Calculated properties

- RuSi (Pm-3m), Zn on Si's site: RPBE on r2SCAN geometries (remark: not checked against measurements; may not be converged with the cell's size) heat of solution of zinc (references: bulk Zn and bulk Si) 0.33 eV
- hafnium metal (Hf) (P63/mmc), bound vacancy–carbon pair, C coordinated by 6 Hf, vacancy formation energy included, C referenced to diamond: r2SCAN+rVV10 on rescaled r2SCAN geometries (remark: not checked against measurements; a site further from the vacancy may bind it more) E_sol (no ZPE) 0.58 eV
- molybdenum hemicarbide (Mo2C) (Pbcn), boron trapped by the carbon vacancy, B coordinated by 6 Mo, vacancy formation energy included, B from B2H6 releasing H2, removed C referenced to elemental C: PBEsol on rescaled r2SCAN geometries (remark: not checked against measurements) E_sol (no ZPE) 0.11 eV, solution energy including r2SCAN zero-point energy -0.20 eV
- nickel monosilicide (NiSi) (Pnma), vanadium dopant on a Ni site, Δμi ≤ 0 and vacancy E_f ≥ 0 as the only bounds on the rich limits, no limits from other compounds: PBEsol on r2SCAN geometries (remark: not checked against measurements) solution energy of V under Ni-rich conditions, relative to bulk V 1.36 eV, solution energy of V under Si-rich conditions, relative to bulk V 0.17 eV
- trimolybdenum silicide (Mo3Si) (Pm-3n), Mn dopant on a Si site, Δμi ≤ 0 and vacancy E_f ≥ 0 as the only bounds on the rich limits, no limits from other compounds: optB86b-vdW on r2SCAN geometries (remark: not checked against measurements) solution energy of Mn under Mo-rich conditions, relative to bulk Mn 0.30 eV, solution energy of Mn under Si-rich conditions, relative to bulk Mn 1.52 eV
- TaTiN2 (I41/amd), Bi dopant on a Ti site, atomically ordered alloy: optB86b-vdW on r2SCAN geometries (remark: not checked against measurements) heat of solution of bismuth (references: bulk Bi and bulk Ti) 8.86 eV
- AlIr (Pm-3m), Au dopant on an Al site: DFT (r2SCAN) (remark: not checked against measurements; the ideal crystal is unstable in this method; may not be converged with the cell's size) heat of solution of gold (references: bulk Au and bulk Al) 3.15 eV
- In_i in amorphous Ta39Al14N47, inserted into the largest voids, then relaxed, average over sites: RPBE on r2SCAN geometries (remark: not checked against measurements; a learned potential made the glass) formation energy in the In-rich limit (bulk In reference) 2.92 eV
- an extra Co atom in borophosphosilicate glass with three B and two P to 14 Si, charge -1, Fermi level at mid-gap, mean over cells' lowest sites: r2SCAN+rVV10 on r2SCAN geometries (remark: not checked against measurements; the glass is a bond-switching model) formation energy in the Co-rich limit (bulk Co reference) 3.04 eV, E_sol vs. isolated Co atom -1.86 eV
- gold dialuminide (AuAl2) (Fm-3m), Cd dopant on an Al site, Δμi ≤ 0 and vacancy E_f ≥ 0 as the only bounds on the rich limits, no limits from other compounds: RPBE on r2SCAN geometries (remark: not checked against measurements) solution energy of Cd under Au-rich conditions, relative to bulk Cd 0.07 eV, solution energy of Cd under Al-rich conditions, relative to bulk Cd 0.69 eV
- niobium disilicide (NbSi2) (P6222), Ir interstitial: RPBE on r2SCAN geometries (remark: not checked against measurements) Ir defect formation energy (reference: elemental bulk Ir) 2.14 eV
- AlTi2N (P63/mmc), fluorine trapped by the aluminum vacancy, F coordinated by 3 Ti, vacancy formation energy included, F from HF releasing H2, removed Al referenced to elemental Al: r2SCAN+rVV10 on rescaled r2SCAN geometries (remark: not checked against measurements) E_sol (no ZPE) 1.40 eV, solution energy including r2SCAN zero-point energy 1.35 eV
- Ni_i in amorphous ZnSnO3, charge q = +3, EF − E_VBM = Eg/2, mean of the per-cell minimum-energy sites: DD-PBE0 on r2SCAN geometries (remark: not checked against measurements; a learned potential made the glass; charge or spin leaves the guest in some cells) E_sol vs. isolated Ni atom -5.18 eV
- niobium trialuminide (NbAl3) (I4/mmm), Ti dopant on an Al site, lowest-energy inequivalent site, rich limits bounded by the elemental phases or spontaneous vacancy formation, competing compounds not considered: PBEsol on r2SCAN geometries (remark: not checked against measurements) solution energy of Ti under Nb-rich conditions, relative to bulk Ti -0.05 eV, solution energy of Ti under Al-rich conditions, relative to bulk Ti 0.52 eV
- columbium carbide (NbC) (Fm-3m), Mg interstitial: PBEsol on r2SCAN geometries (remark: not checked against measurements; the ideal crystal is unstable in this method) Mg defect formation energy (reference: elemental bulk Mg) 8.80 eV
- a-Sc2O3, one Kr atom, lowest-energy solute site in one amorphous cell, centred 0.6 Å from the nearest atom of the solute-free host, minimum solute–host separation r(Kr–Sc) = 2.86 Å: rev-vdW-DF2 on r2SCAN+rVV10 geometries (remark: not checked against measurements; a learned potential made the glass; bonds of the glass change) energy of solution from the gas phase (negative if energetically favourable) 1.37 eV